{"compound": "NbVP", "space_group": "Pnma, #62", "system": "r²SCAN geometry, b < a < c setting", "method": "r2SCAN+SOC + Boltzmann transport with a constant mean free path", "remark": "the same calculation in r2SCAN missed its lab check", "ordinary Hall coefficient R_0 at 295 K in a weak field parallel to a (negative for electron-like carriers) [×10⁻¹⁰ m³/C]": -2.66, "ordinary Hall effect (OHE) coefficient in a weak b-axis magnetic field at 295 K (negative for electrons) [×10⁻¹⁰ m³/C]": -1.10, "normal Hall coefficient at 295 K in a weak magnetic field parallel to c (negative for n-type conduction) [×10⁻¹⁰ m³/C]": -1.17, "ordinary Hall coefficient R_0 in the weak-field limit at 295 K, averaged over directions (negative for electron-like carriers) [×10⁻¹⁰ m³/C]": -1.64}
{"compound": "ZrPtAl", "space_group": "P-62m, #189", "system": "r2SCAN-relaxed structure", "method": "PBEsol + Boltzmann transport with a constant relaxation time", "remark": "the same calculation in r2SCAN missed its lab check on Hall coefficients for a constant mean free path; so anisotropic that a polycrystal's value can lie far from the mean", "ordinary Hall coefficient R_0 at 295 K in a weak field parallel to a (negative for electron-like carriers) [×10⁻¹⁰ m³/C]": 4.94, "normal Hall coefficient at 295 K in a weak magnetic field parallel to c (negative for n-type conduction) [×10⁻¹⁰ m³/C]": 12.7, "ordinary Hall coefficient R_0 in the weak-field limit at 295 K, averaged over directions (negative for electron-like carriers) [×10⁻¹⁰ m³/C]": 7.53}